DFT results

compound	space group	theory	remark	magnetization M [μB per atom]
orthorhombic MgGeN2	Pna21	r²SCAN+rVV10	-	0.00
Ga4CoTbGe	#123	DFT (r2SCAN)	4f moments left out	0.00
CdNaRbO2	#119	r²SCAN+rVV10	-	0.00
Y4S3	Cmmm	DFT (r2SCAN)	-	0.00
RbZn2BO3Cl2	#155	hybrid DFT (HSE06)	-	0.00
Ta2NbC3	Immm	DFT (r2SCAN)	-	0.00
Cu2CN2	I4/mmm	DFT (r2SCAN)	-	0.00
Co8Mn3Si5	#221	DFT (r2SCAN)	-	1.06
Ni5CaSi3	#62	DFT-PBEsol	-	0.00
InSb3Te6	#11	r²SCAN+rVV10	-	0.00
ThCu2Sr2S5	#12	hybrid DFT (HSE06)	-	0.00
Mg6FeO8	Fm-3m	r²SCAN+U	-	0.00
InSb3O6	#148	r²SCAN+rVV10	-	0.00
KCa7O16	#1	r²SCAN0	the magnetic order is undecided	0.04
high-temperature clinoenstatite (magnesium metasilicate)	-	DFT (r2SCAN)	-	0.00
Lu4(Te4O10)(SO4)4	P-1	DFT (r2SCAN)	-	0.00
Tl2Te3O7	#2	DFT (r2SCAN)	-	0.00
Nb2Mn2Mg2O9	#165	DFT (r2SCAN)	-	0.00
WZr5Ba24O36	#147	HSEsol	the magnetic order is undecided	0.03
GaTi2N	#194	DFT (r2SCAN)	-	0.00
Ga10CdO16	#160	DFT (r2SCAN)	-	0.00
BiPt2Sb	#187	r²SCAN+rVV10	-	0.00
Mo3Be2B2	Immm	DFT (r2SCAN)	-	0.00
Mn2Fe3Ga3	Cm	DFT (r2SCAN)	-	0.00